Formula, Symmetry, System, Functional, Remark, Result
zinc-blende SiGe, F-43m, "vacancy of Si, an ordered alloy, charge -2, spin 1, about C3v symmetry, nucleus: Si with 4 Ge at 2.40 to 2.41 Å, 6.22 Å from the atom with the most spin, mean of 6 alike", r2SCAN on HSE06 geometries, the ground state is unsure, net spin on the atom (in its Voronoi cell) 0.017 electrons
monoclinic HfO2, P21/c, "interstitial Co, charge 0, spin 1/2, about C1 symmetry, nucleus: Hf with 7 O at 2.06 to 2.28 Å and 1 Co at 2.71 Å, 2.71 Å from the atom with the most spin", PBEsol on HSE06 geometries, -, net spin on the atom (in its Voronoi cell) -0.030 electrons
Si, -, "aluminum at a substitutional site neighboring oxygen in an interstitial position (Al_{Si}–O_{i}), charge 0, spin 1/2, about Cs symmetry, nucleus: Si with 4 Si at 2.36 to 2.37 Å, 3.66 Å from the atom with the most spin, mean of 2 alike", HSE06, this charge is never the stable one; probably depends on the cell's size; sensitive to the k-mesh, net spin on the atom (in its Voronoi cell) 0.025 electrons; net s spin on the atom (in its PAW sphere) 0.001 electrons; net p spin on the atom (in its PAW sphere) 0.011 electrons; net d spin on the atom (in its PAW sphere) 0.001 electrons
beta-Si3N4, -, "gold-on-silicon substitution (Au_{Si}), charge +1, spin 1, about C1 symmetry, nucleus: Au with 4 N at 1.94 to 2.14 Å, part of the defect, 1.94 Å from the atom with the most spin", HSE06, -, net spin on the atom (in its Voronoi cell) 0.330 electrons; net s spin on the atom (in its PAW sphere) -0.017 electrons; net p spin on the atom (in its PAW sphere) 0.046 electrons; net d spin on the atom (in its PAW sphere) 0.288 electrons
α-quartz SiO2, #154, "iridium in an interstitial position (Ir_{i}), charge +1, spin 1, about C2 symmetry, nucleus: Ir with 2 O at 2.08 Å, part of the defect and with the most spin", r2SCAN on HSE06 geometries, -, net spin on the atom (in its Voronoi cell) 1.667 electrons
4H-SiC, P63mc, "vacancy of Si, 4H polytype, charge -2, spin 1, on the quasi-cubic site of Si, about Cs symmetry, nucleus: C with 4 Si at 1.87 to 1.91 Å, 2.95 Å from the atom with the most spin, mean of 2 alike", r2SCAN on HSE06 geometries, not fully relaxed, net spin on the atom (in its Voronoi cell) 0.034 electrons
ordered Hf0.5Zr0.5O2, #7, "lanthanum-on-zirconium substitution (La_{Zr}), polar orthorhombic phase, Hf and Zr in alternate (001) planes, charge +1, spin 1, about C1 symmetry, nucleus: La with 8 O at 2.29 to 3.00 Å, part of the defect, 4.72 Å from the atom with the most spin", PBEsol on HSE06 geometries, "a lower, rearranged state exists; the defect's images may have set the spin's place", net spin on the atom (in its Voronoi cell) 0.049 electrons
monoclinic ZrO2, P21/c, "F on O's site next to a vacancy of O, charge 0, spin 1/2, on the O site with 4 Zr at a mean 2.21 Å and the O site with 3 Zr at a mean 2.09 Å, about C1 symmetry, nucleus: Zr with 6 O at 2.09 to 2.26 Å, 3.34 Å from the atom with the most spin", DD-PBE0 on HSE06 geometries, -, net spin on the atom (in its Voronoi cell) 0.126 electrons
InGaZnO4, P2/m, "N on O's site, Ga and Zn ordered in rows, charge 0, spin 1/2, on the O site with 2 Ga and 2 Zn at a mean 2.03 Å, about Cs symmetry, nucleus: Ga with 4 O at 1.87 to 2.20 Å and 1 N at 1.92 Å, 1.92 Å from the atom with the most spin, mean of 2 alike", PBEsol on HSE06 geometries, -, net spin on the atom (in its Voronoi cell) -0.005 electrons
Si2N2O, #36, "antisite oxygen on the nitrogen sublattice (O_{N}), charge -2, spin 1/2, about C1 symmetry, nucleus: Si with 1 O at 1.71 Å and 2 N at 1.78 to 1.82 Å, 2.58 Å from the atom with the most spin", PBEsol on HSE06 geometries, this charge is never the stable one, net spin on the atom (in its Voronoi cell) 0.183 electrons
hexagonal La2O3, -, "lanthanum–oxygen divacancy (V_{La}–V_{O}), charge -2, spin 1/2, on the O site with 4 La at a mean 2.39 Å, about Cs symmetry, nucleus: La with 7 O at 2.35 to 2.71 Å, 3.95 Å from the atom with the most spin, mean of 2 alike", HSE06, -, net spin on the atom (in its Voronoi cell) 0.001 electrons
wurtzite ZnO, P63mc, "Cu on Zn's site next to N on O's site, charge +2, spin 1, about Cs symmetry, nucleus: Cu with 2 O at 1.85 Å and 1 N at 1.87 Å, part of the defect, 1.87 Å from the atom with the most spin", HSE06, -, net spin on the atom (in its Voronoi cell) 0.552 electrons; net s spin on the atom (in its PAW sphere) -0.007 electrons; net p spin on the atom (in its PAW sphere) 0.018 electrons; net d spin on the atom (in its PAW sphere) 0.535 electrons